Calculated properties

Task: estimate the PBE result for a PtCoSi2(0 0 1) slab (P2_1) (9.4 Å film).
Answer: work function 5.1 eV

Task: estimate the HSE06@PBE result for an ordered ZnS0.5Se0.5(11-20) slab (R3m) (5.8 Å film).
Answer: calculated energy band gap 3.1 eV

Task: estimate the PBE result for a Pb_Ti center in Mo6TaTi (P4/mmm) (1 in 4) (remark: doubtful).
Answer: substitutional energy 3.2 eV

Q: What does LDA give for an alpha-quartz germania(0001) slab (P3_221) (5.7 Å film)?
A: The EA is 6.4 eV.

Task: estimate the PET-OMAD-S (machine-learned potential) result for a gallium(III) selenide(0001) slab (R-3c) (8.8 Å film).
Answer: E_surf 0.0 J/m^2

Q: What does PET-OMat-S (machine-learned potential) give for a neutral Va_N center (site 4 of 4) in GeSi2N4 (P2_1/m) (28-atom cell, from the pure elements)?
A: The formation energy E_f is 4.0 eV.

Q: What does optB88-vdW give for a neutral Va_Se center (site 1 of 3) in ordered WS0.5Se1.5 (P3m1) (24-atom cell, from the pure elements) (remark: doubtful: it includes the strain energy of another functional's geometry)?
A: The formation energy E_f is 2.7 eV.

Task: estimate the PW91 result for a N_C center (next to 1 Nb and 3 Si) in NbSi2C3 (P3m1) (1 in 12).
Answer: density of states N(E) averaged over approximately EF ± 0.4 eV 0.370 states/eV per atom

Q: What does r2SCAN give for a (110) film of SnTiS4 (about 8 Å thick (on the ordered crystal's own axes), with Se for the outermost S)?
A: The IP is 6.3 eV.

Q: What does r2SCAN give for the (100) surface of MoSi2-type Zr2Pd (I4/mmm) (8.3 Å film)?
A: The density of states N(E) averaged over approximately EF ± 0.2 eV is 0.898 states/eV per atom.

Q: What does PBEsol give for a sheet of SnBiSbTe4?
A: The IP is 5.1 eV.

Q: What does HSE06 give for ScAlO3 (R3c)?
A: The calculated energy band gap is 6.7 eV.

Q: What does PBE give for the (001) surface of FeB-type TiSi (Pnma) (7.4 Å film) (remark: doubtful: it includes the strain energy of another functional's geometry)?
A: The E_surf is 2.4 J/m^2.

Task: estimate the PET-MAD-S 1.6 (machine-learned potential) result for a C16 CuAl2(1 0 1) slab (5.6 Å film).
Answer: E_surf 1.2 J/m^2

Q: What does r2SCAN give for TaCu3Se2S2 (Cmm2)?
A: The atomic volume is 22 Å3/atom.

Task: estimate the PBEsol result for the (11-20) surface of InGaAlSb3 (P3m1) (4.4 Å film).
Answer: EA 3.8 eV